{"compound": "HfO2", "space_group": "No. 29", "system": "magnesium on the hafnium site adjacent to lanthanum on the hafnium site, charge 0, spin 1/2, about C1 symmetry, nucleus: O with 2 Hf at 2.03 Å and 1 La at 2.37 Å, 2.54 Å from the atom with the most spin", "method": "PBEsol on HSE06 geometries", "remark": "the electron may be partly the host's own; the sign means little, as η is near 1", "¹⁷O nuclear quadrupole coupling e²Qq/h [MHz]": 1.30}